According to r²SCAN, Sc2PtAl (P4/mmm) has a mean atoms-in-molecules (AIM) basin volume for Sc of 11.1 Å3, a mean atoms-in-molecules (AIM) basin volume for Pt of 27.6 Å3 and a mean atoms-in-molecules (AIM) basin volume for Al of 23.8 Å3.